r2SCAN meta-GGA predicts that the barium iron platinum oxide Ba2FePtO6 (space group R-3m) has a Curie Weiss temperature of 269 K.
r2SCAN with HSE06 band edges gives As vacancy in SrAs2O6 (space group P-31m) a unpaired electrons (charge +1) of 2.
r2SCAN meta-GGA predicts that the strontium gold neptunium sulfide Sr2AuNpS5 (space group Cmc21) has a field gradient Vzz (Au) of -22.5 ×10²¹ V/m², a field gradient's asymmetry (Au) of 0.73, a quadrupole coupling size (Au) of 297 MHz and a highest NQR line (Au) of 161 MHz.
r2SCAN+rVV10 predicts that Y4OsCl4 (space group C2/c) has a field gradient Vzz (Os) of 15.3 ×10²¹ V/m², a field gradient's asymmetry (Os) of 0.13, a quadrupole coupling size (Os) of 318 MHz and a highest NQR line (Os) of 160 MHz.
HSE06 + spin-orbit coupling gives electrons as charge carriers in tungsten molybdenum selenide W3MoSe8 (space group P-6m2) a highest power factor over relaxation time (300 K) of 14 ×10¹⁰ W/(m K² s), a highest power factor over relaxation time (600 K) of 31 ×10¹⁰ W/(m K² s) and a highest power factor over relaxation time (900 K) of 50 ×10¹⁰ W/(m K² s).
r2SCAN+U gives the sodium cobalt palladium oxide Na3Co2PdO6 (space group C2) a volume of 10.3 Å³/atom.
r2SCAN meta-GGA predicts that the potassium uranium oxide K5UO6 (space group C2/m) has an energy of formation of -2.22 eV/atom.
PBE0 gives La on Zr's site next to La on Zr's site in ZrSiO4 (space group I41/amd) a binding energy (positive if they attract) (La_Zr(-1) + La_Zr(-1) → La_Zr–La_Zr(-2)) of -0.26 eV.
HSE06 hybrid DFT predicts that Ba on Si's site in amorphous Si2N2O (remark: this method failed its lab check in oxides; a learned potential made the glass; the carrier often lies away from the defect) has a standard deviation over sites of the transition level above valence band (0/-2) of 0.68 eV.
r2SCAN meta-GGA predicts that alpha-disodium disilicate (300 K) has a frequency below which heat is carried (50%) of 72 cm-1.
r2SCAN meta-GGA predicts that the calcium iridium zinc nitride Ca2IrZnN (space group P4/mmm) has a daylight through a 10 nm film of 37 %.
r2SCAN meta-GGA predicts that the lithium americium oxide LiAm2O3 (space group Immm) has a colour CIELAB (C*) of 11.